| compound | space group | method | result |
|---|---|---|---|
| Ca3AsI3 | Pm-3m | HSE06+D3 | theoretical least direct gap 1.99 eV; density 4.20 g/cm³; energy above competing phases 91 meV/atom |
| K2Sb | R-3m | r²SCAN+rVV10 | theoretical least direct gap 0.40 eV |
| InTeCl | P21/m | r²SCAN+rVV10 | theoretical least direct gap 1.77 eV |
| NiPt3S4 | Cmmm | HSE06 | theoretical least direct gap 1.39 eV |
| KInBr2 | R-3m | HSE06 | theoretical least direct gap 3.46 eV |
| Mg2WRe2O12 | P2_1/c | HSE06 | theoretical least direct gap 4.69 eV |
| BaIr2AsP | P3_1 | HSE06 | theoretical least direct gap 0.41 eV |
| CaSnS2 | I4_1/amd | HSE06 | theoretical least direct gap 0.99 eV |